Computed values

Compound & Symmetry & Case & Functional & Remark & Result \\
\hline
monoclinic Ge5C3 & No. 8 & (001)-plane biaxial strain: -1% & r2SCAN & - & longest distance from C to its first shell of neighbours 1.561 Å; strain normal to the (001) plane 0.856 % \\
trigonal HfV2C2N & No. 156 & fixed HfTi2C2N cell & r2SCAN-L & - & density of states within about 0.2 eV of the Fermi level 0.426 states/eV per atom \\
D019 yttrium trialuminide & - & - & MS0 & doubtful & density of states within about 0.2 eV of the Fermi level 0.302 states/eV per atom \\
orthorhombic Ti3CoIr2Al6 & No. 65 & at a pressure of 15 GPa & PET-OMAD-S (machine-learned potential) & - & volume 13.2 Å³ per atom \\
tetragonal NbRu2In & No. 139 & - & optPBE-vdW & - & volume 16.3 Å³ per atom \\
orthorhombic YCu3Ga2 & No. 65 & - & OFR2 & - & calculated band gap 0.00 eV \\
monoclinic SrCaO4 & No. 5 & - & PBEsol & - & bulk modulus 86 GPa \\
B82-Zr2Al & No. 194 & - & r2SCAN & - & lowest optical phonon at the zone centre (negative if imaginary) 111.9 cm⁻¹ \\
orthorhombic SrIn4AgPd2 & No. 71 & - & r2SCAN & - & volume 22.5 Å³ per atom \\
monoclinic Sn2SiGe3 & No. 8 & - & SOGGA & - & calculated band gap 0.00 eV \\
rhombohedral KPrS2 & No. 166 & - & r2SCAN+SOC & - & largest spin moment on one atom 1.858 μB; largest orbital moment on one atom, in size 0.383 μB \\
tetragonal Ca2InGaN2 & No. 99 & - & PET-OMat-S (machine-learned potential) & - & volume 17.5 Å³ per atom \\
monoclinic RbAgAlF6 & No. 5 & - & PET-MAD-S 1.6 (machine-learned potential) & without LO-TO splitting & top optical phonon 610 cm⁻¹ \\
tetragonal IrGaO4 & No. 109 & - & r2SCAN & - & density 8.783 g/cm³; mean distance to the nearest neighbour 1.926 Å; lattice constant a 6.334 Å; lattice constant c 6.143 Å; mean distance from the Ga site to its 6 nearest neighbours 1.965 Å \\
TaNiCu2 & P4mm & - & r2SCAN & - & density 11.90 g/cm³; mean distance to the nearest neighbour 2.498 Å; lattice constant a 2.784 Å; lattice constant c 6.603 Å; mean distance from the Ta site to its 12 nearest neighbours 2.723 Å \\
monoclinic Ba2Bi2O2S3 & No. 12 & - & r2SCAN0 & - & calculated smallest direct gap 3.156 eV \\